First-principles data

Mg₄ScRh₅ intermetallic (P4/mmm), (110) surface, thickness t = 4.4 Å by DFT (LDA) → theoretical band gap Eg 0.00 eV
Nb₄TaIr₁₁ intermetallic (P4/mmm), intermediate pair configuration by DFT-r2SCAN → density of states within about 0.4 eV of the Fermi energy 0.489 states/eV per atom, defect pairing energy (negative when pairing is favourable) -0.292 eV
hafnium telluride (Hf₃Te) (P1), neutral antisite hafnium on the tellurium sublattice, simulation box of 32 atoms by DFT-HSE06 → density of states within about 0.4 eV of the Fermi energy 0.515 states/eV per atom
YbAu2Si2, (100) film, about 11 Å thick, with Ni for the outermost Au by DFT-PBEsol → theoretical band gap Eg 0.00 eV
Hf₂PtSe₄Te₂ (Cm), atomically thin sheet, 2 monolayers by r²SCAN+D3(BJ) → cleavage energy Ecl 0.39 J/m²
Fe₅PtPd₄ intermetallic (P4/mmm), (101) surface, thickness t = 10.6 Å by DFT-PBEsol → electron work function 4.60 eV
Co7Ag (P1), Cd substituting for Ag, 1 in 4 by DFT-r2SCAN → ΔE_sub 0.03 eV
Ba2Au4GaGe3 (P-4m2), neutral Ba vacancy, 30-atom cell by DFT-HSE06 (remark: doubtful: the average over energy may be far from the value at the Fermi level itself, and can even change the other way) → density of states within about 0.4 eV of the Fermi energy 0.416 states/eV per atom
NbWSSe₃ (Pmn2₁), atomically thin sheet, 4 monolayers by DFT-r2SCAN (remark: doubtful) → electron work function 5.67 eV
sodium aluminum selenide (NaAlSe₂) (I4/mcm) by evGW0@PBEsol → theoretical minimum direct band gap 3.869 eV
Sb₄SSeTe₄, neutral antimony vacancy (site 2 of 4) in a sheet, simulation box of 20 atoms by DFT-HSE06 (remark: doubtful) → net spin magnetisation per cell 0.000 μ_B, highest spin moment of any atom 0.001 μ_B
Ge₁₁Si (R3), neutral germanium vacancy (site 4 of 7), simulation box of 48 atoms by DFT-HSE06 → theoretical E_LUMO − E_HOMO 0.000 eV